Computed values

gas-phase dissociation AsCl2(OiPr)⁻ → AsCl2⁻ + OiPr by ωB97M-V//ωB97X-D3(BJ) (remark: not checked against measurements; a ground state's spin is unsure) -> D(0 K) 2.82 eV
gas-phase dissociation CrO2(NMe2)2⁺ → CrO(NMe2)2 + O⁺ by ωB97M-V//ωB97X-D3(BJ) (remark: not checked against measurements; the double hybrid and the other functionals disagree; spin-contaminated) -> D(0 K) 10.86 eV
gas-phase dissociation Sc(NMe2)2(OH)⁺ → Sc(NMe2)(OH) + NMe2⁺ (rearranged) by ωB97M-V//ωB97X-D3(BJ) (remark: not checked against measurements) -> D(0 K) 2.33 eV
gas-phase dissociation BMe2(NC4H8)⁺ → BMe(NC4H8) + CH3⁺, ligand: pyrrolidino by ωB97M-V//ωB97X-D3(BJ) (remark: not checked against measurements) -> D(0 K) 6.05 eV
Cl⁻ + ZrCl2(NiPr2) dissociation channel of isolated ZrCl3(NiPr2)⁻ by ωB97M-V//ωB97X-D3(BJ) (remark: not checked against measurements) -> D(0 K) 2.60 eV
gas-phase dissociation Hf(NMe2)3(O2CH)⁻ → Hf(NMe2)2(O2CH) + NMe2⁻ by ωB97M-V//ωB97X-D3(BJ) (remark: not checked against measurements; the ion is at best metastable) -> D(0 K) 3.61 eV
gas-phase dissociation CrCp(CO)(NO)⁺ → CrCp(NO) + CO⁺ by ωB97M-V//ωB97X-D3(BJ) (remark: not checked against measurements; a ground state's spin is unsure; spin-contaminated) -> D(0 K) 8.27 eV
the gas-phase dissociation Nb(O)HEt2⁺ (rearranged) → NbHEt2 + O⁺ by ωB97M-V//ωB97X-D3(BJ) (remark: not checked against measurements) -> D(0 K) 14.37 eV
gas-phase dissociation CoF(iPr-amd)⁻ → Co(iPr-amd)⁻ + F, iPr-amd: N,N'-diisopropylacetamidinato by ωB97M-V//ωB97X-D3(BJ) (remark: not checked against measurements; a ground state's spin is unsure) -> D(0 K) 5.96 eV
the gas-phase dissociation AsCl2(hmds)⁻ → AsCl(hmds) + Cl⁻, hmds: bis(trimethylsilyl)amido by ωB97M-V//ωB97X-D3(BJ) (remark: not checked against measurements) -> D(0 K) 1.31 eV
gas-phase dissociation W(CO)4(PMe3)⁺ → W(CO)3(PMe3)⁺ + CO by ωB97M-V//ωB97X-D3(BJ) (remark: not checked against measurements; far from the other functionals) -> D(0 K) 1.73 eV
the gas-phase dissociation Si(NH2)(NMe2)⁺ → Si(NH2) + NMe2⁺ (rearranged) by ωB97M-V//ωB97X-D3(BJ) (remark: not checked against measurements) -> D(0 K) 1.57 eV
gas-phase dissociation Hf(OMe)4(py)⁺ → Hf(OMe)3(py)⁺ + OCH3, py: pyridine by ωB97M-V//ωB97X-D3(BJ) (remark: not checked against measurements) -> D(0 K) 0.93 eV
gas-phase dissociation Cu(nacnac)(CNMe)⁻ → Cu(nacnac) + CNMe⁻ (as loosely held pieces), CNMe: methyl isocyanide, nacnac: N,N'-dimethyl-2,4-pentanediiminato by ωB97M-V//ωB97X-D3(BJ) (remark: not checked against measurements; the ion is at best metastable; a dipole-bound anion wouldn't show in this basis) -> D(0 K) 1.43 eV
removal of a neutral CO fragment from Cr(C6H6)(CO)2⁺ in vacuum to leave Cr(C6H6)(CO)⁺ by ωB97M-V//ωB97X-D3(BJ) (remark: not checked against measurements) -> D(0 K) 0.48 eV
gas-phase dissociation Co(CO)2(NO)(NH3)⁻ (in loosely held pieces) → Co(CO)2(NH3) + NO⁻ by ωB97M-V//ωB97X-D3(BJ) (remark: not checked against measurements; unsure, as CCSD(T) disagrees; spin-contaminated) -> D(0 K) 2.52 eV
the gas-phase dissociation NbF5(OMe2)⁺ (in loosely held pieces) → NbF5⁺ + Me2O by ωB97M-V//ωB97X-D3(BJ) (remark: not checked against measurements) -> D(0 K) 3.83 eV
gas-phase dissociation GeH3(NMe2)⁺ → GeH3 + NMe2⁺ (rearranged) by ωB97M-V//ωB97X-D3(BJ) (remark: not checked against measurements) -> D(0 K) 1.02 eV
gas-phase dissociation MoCl5(thf)⁻ → MoCl4(thf)⁻ + Cl, thf: tetrahydrofuran by ωB97M-V//ωB97X-D3(BJ) (remark: not checked against measurements; far from the other functionals) -> D(0 K) 2.94 eV
gas-phase dissociation SbCl2(NMe2)⁺ → SbCl2 + NMe2⁺ (rearranged) by ωB97M-V//ωB97X-D3(BJ) (remark: not checked against measurements) -> D(0 K) 0.00 eV
the gas-phase dissociation MnCp(CO)(NCMe)⁺ → MnCp(NCMe) + CO⁺, NCMe: acetonitrile by ωB97M-V//ωB97X-D3(BJ) (remark: not checked against measurements; a ground state's spin is unsure) -> D(0 K) 9.26 eV
gas-phase dissociation MnCp(CO)(PH3)⁺ → MnCp(PH3)⁺ + CO by ωB97M-V//ωB97X-D3(BJ) (remark: not checked against measurements; a ground state's spin is unsure) -> D(0 K) 0.32 eV
the gas-phase dissociation Mg(OH)(Me-amd)⁺ → Mg(OH)⁺ + Me-amd, Me-amd: N,N'-dimethylacetamidinato by ωB97M-V//ωB97X-D3(BJ) (remark: not checked against measurements) -> D(0 K) 4.11 eV
gas-phase dissociation ScH(NMe2)2⁺ → ScH(NMe2)⁺ + NMe2 by ωB97M-V//ωB97X-D3(BJ) (remark: not checked against measurements) -> D(0 K) 2.18 eV
gas-phase dissociation MgCl(NEtMe)⁻ → MgCl⁻ + NEtMe by ωB97M-V//ωB97X-D3(BJ) (remark: not checked against measurements) -> D(0 K) 1.88 eV
gas-phase dissociation VO(OEt)3⁻ → V(OEt)3 + O⁻ by ωB97M-V//ωB97X-D3(BJ) (remark: not checked against measurements) -> D(0 K) 5.98 eV
the gas-phase dissociation W(CO)5(CNMe)⁻ (in loosely held pieces) → W(CO)4(CNMe)⁻ + CO, CNMe: methyl isocyanide by ωB97M-V//ωB97X-D3(BJ) (remark: not checked against measurements) -> D(0 K) 0.59 eV
the gas-phase dissociation Co(CO)(NO)(py)⁻ → Co(CO)(NO)⁻ + pyridine, py: pyridine by ωB97M-V//ωB97X-D3(BJ) (remark: not checked against measurements; spin-contaminated) -> D(0 K) 0.66 eV
the gas-phase dissociation NbF5(thf)⁺ (in loosely held pieces) → NbF5⁺ + THF, thf: tetrahydrofuran by ωB97M-V//ωB97X-D3(BJ) (remark: not checked against measurements) -> D(0 K) 4.33 eV
H⁻ + AsH(NiPr2) dissociation channel of isolated AsH2(NiPr2)⁻ by ωB97M-V//ωB97X-D3(BJ) (remark: not checked against measurements; the ion is at best metastable) -> D(0 K) 1.36 eV
gas-phase dissociation YCl3(thf)⁺ → YCl2(thf)⁺ + Cl, thf: tetrahydrofuran by ωB97M-V//ωB97X-D3(BJ) (remark: not checked against measurements) -> D(0 K) 1.24 eV
gas-phase dissociation PH(NEtMe)2⁺ → PH(NEtMe)⁺ + NEtMe by ωB97M-V//ωB97X-D3(BJ) (remark: not checked against measurements) -> D(0 K) 2.14 eV